DFT results

Ti5NbRh6 (Immm) | r²SCAN | average volume of titanium atoms by Bader partitioning: 9.5 Å3 | average volume of niobium atoms by Bader partitioning: 14.9 Å3 | average volume of rhodium atoms by Bader partitioning: 19.3 Å3